First-principles data

N12 gives PdAg₃Zn₄ (space group P4/mmm) a computed energy gap of 0.00 eV. DFT-r2SCAN gives NaMoTl₂F₆ (space group Fm3̄m) (-1% equibiaxial strain in (111)) a computed energy gap of 1.73 eV. In experiments on PbO (phase not stated), the band gap is 2.8 eV. LDA (VWN) predicts that PbO (space group P6₃mc) has a computed energy gap of 1.50 eV. DFT-r2SCAN gives Zr₂PtPdAl₂ (space group P6̄m2) a computed energy gap of 0.00 eV.